Q: What does r²SCAN give for a neutral Al(In) center (site 1 of 3) in In3GaAl2As6 [Cm, No. 8] (36-atom host supercell)?
A: The mean outward NN displacement Δr around the defect is -0.141 Å and the maximum displacement of a host atom from its unrelaxed position is 0.148 Å.

Q: What does PET-OMat-S (machine-learned potential) give for BeZnTeS [Cm, No. 8]?
A: The shear modulus (VRH average) is 33.83 GPa, the VRH Young's modulus is 85.25 GPa, the highest Γ-point phonon frequency of the simulation cell is 504.8 cm-1, the ΔH_mix relative to BeZnTe2 (R3m) and BeZnS2 (R3m) is 62.41 meV atom⁻¹, the Poisson's ratio from the Hill-averaged bulk and shear moduli is 0.260 and the polycrystalline longitudinal elastic wave velocity vl is 4.792 km s⁻¹.

Task: estimate the r²SCAN result for a (010)-oriented surface of LaTeO4F [C2/m, No. 12] (7.6 Å thick).
Answer: EA 3.90 eV

Task: estimate the r²SCAN result for a (110)-oriented surface of MgZrCo [Cmcm, No. 63] (12.4 Å thick).
Answer: vacuum work function 2.79 eV

Task: estimate the GGA-PBEsol result for a neutral V(P) center in Na2Li2SrP2 [R-3m, No. 166] (49-atom host supercell) (remark: doubtful).
Answer: total spin magnetic moment of the cell 0.250 μB and maximum local spin moment 0.006 μB

Task: estimate the GGA-PBEsol result for a (001)-oriented surface of La3PSe2 [Immm, No. 71] (19.2 Å thick).
Answer: vacuum work function 2.59 eV

Q: What does HSE06 give for the (010) surface of Sr2Ni2Sn2N [C2/m] (10.4 Å film) (remark: doubtful: it includes the strain energy of another functional's geometry)?
A: The surface energy is 0.96 J m⁻².

Q: What does MS-B86bl give for a 2D form of Pd2S3 [Pmmn, No. 59] (2 layers thick)?
A: The valence band maximum below the vacuum level is 4.79 eV.

Q: What does r²SCAN give for the (101) surface of Hf3RhCu2 [P4/mmm] (9.2 Å film)?
A: The vacuum work function is 3.88 eV.

Task: estimate the r2SCAN+SOC result for a neutral Ga-on-Sb antisite in Ti7Nb3Ga3Sb3 [P-62m] (32-atom cell).
Answer: electronic DOS in a window of about ±0.4 eV centered on the Fermi energy 0.787 states/eV per atom

Q: What does GGA-PBEsol give for In6N5As [Cm, No. 8]?
A: The calculated HOMO-LUMO gap is 0.000 eV.

Q: What does GGA-PBEsol give for V2GaSi3 [Fdd2, No. 43]?
A: The heat of formation is -0.22 eV per atom.

Task: estimate the mBJ result for a neutral H vacancy (site 3 of 5) in InNH5OF4 [P-1] (24-atom cell).
Answer: total spin magnetic moment of the cell 1 μB and maximum local spin moment 0.765 μB

Task: estimate the r²SCAN result for a Se(Ru) center in Ba2LaRuO6 [R-3, No. 148] (site fraction 1/4) (remark: not the ground state).
Answer: substitution energy E_sub 2.10 eV

Task: estimate the rVV10 result for a 2D form of ZrOTe [P4/nmm, No. 129] (2 layers thick).
Answer: valence band maximum below the vacuum level 5.33 eV

Q: What does mBEEF give for the (110) surface of Hf4CoAg [P4/mmm] (4.5 Å film)?
A: The vacuum work function is 3.82 eV.

Task: estimate the GGA-PBEsol result for a (11-20)-oriented surface of Ga2Al3As2Sb3 [R3m, No. 160] (8.4 Å thick).
Answer: valence band maximum below the vacuum level 4.91 eV

Q: What does r²SCAN give for a 2D form of SnAt2 [P6_3mc, No. 186] (3 layers thick)?
A: The effective mass of electrons is 0.18 m_e.

Task: estimate the rVV10 result for Nb2W2S7Te [P3m1, No. 156].
Answer: heat of formation -0.88 eV per atom

Q: What does HSE06 give for a neutral Te(Ti) center in CsTiTe2 [C2/c, No. 15] (supercell size: 32 atoms, reference: pure elements) (remark: doubtful: it includes the strain energy of another functional's geometry)?
A: The E_f is 3.29 eV.

Task: estimate the HSE06 result for a (010)-cut slab of MoPt2Si2Ge (about 9 Å thick, orientation given in the ordered crystal's axes, with nickel in place of the outermost silicon).
Answer: electronic DOS in a window of about ±0.2 eV centered on the Fermi energy 0.395 states/eV per atom

Task: estimate the GGA-PBEsol result for a Te(Se) center in Th2N2Se [P-3m1, No. 164] (site fraction 1/6).
Answer: substitution energy E_sub 1.16 eV

Task: estimate the PET-OMat-S (machine-learned potential) result for a (100)-oriented surface of Nb8Co [I4/mmm, No. 139] (19.2 Å thick).
Answer: surface energy 2.38 J m⁻²

Q: What does HSE12 give for a (010)-oriented surface of MgCu2SiSSe3 [Cm, No. 8] (11.9 Å thick)?
A: The valence band maximum below the vacuum level is 6.47 eV.